We ran HSE06@PBE on a (10-10) slab of BaCP2 [R-3m] (thickness t = 9.0 Å) and found that its theoretical smallest direct gap is 1.570 eV.

When a (11-20) slab of ordered HgS0.5Te0.5 [R3m] (thickness t = 8.8 Å) is calculated with PBEsol, the theoretical smallest direct gap is 0.656 eV.

We ran LAK on a (101) slab of TlGaTe2 [I4/mcm] (thickness t = 7.9 Å) and found that its theoretical smallest direct gap is 1.504 eV.

When a (100) slab of Sr2PdO3 [Immm] (thickness t = 3.6 Å) is calculated with PBE, the theoretical smallest direct gap is 0.644 eV.

We ran HSE06@PBE on Sn2PtS2Se4 [Cm] and found that its theoretical smallest direct gap is 1.476 eV.

When a (11-20) slab of CdZnSeTe [R3m] (thickness t = 6.4 Å) is calculated with PBEsol, the theoretical smallest direct gap is 1.557 eV.

We ran LAK on a (010) slab of BaNCSCl [P2_1/m] (thickness t = 4.6 Å) and found that its theoretical smallest direct gap is 4.641 eV.

We ran PBE+D3(BJ) on CuPt-ordered Ga0.5Al0.5As and found that its theoretical smallest direct gap is 0.609 eV.

We ran PBEsol on a (100) film of Cs2NF (about 7 Å thick (on the ordered crystal's own axes)) and found that its theoretical smallest direct gap is 0.703 eV.

When a slab model of the (001) surface of YN (thickness of about 15 Å, with substitution of the outermost Y by La) is calculated with PBE0@PBE (remark: doubtful), the theoretical smallest direct gap is 1.886 eV.

We ran HSE06@PBE on a (11-20) slab of ordered Mg0.5Hg0.5Se [P3m1] (thickness t = 4.3 Å) and found that its theoretical smallest direct gap is 3.034 eV.

When a slab model of the (10-10) surface of GaAl5N6 (t_film ≈ 9 Å, surface ∥ parent {11-20}_hex, In replacing the outermost Al) is calculated with LDA, the theoretical smallest direct gap is 1.206 eV.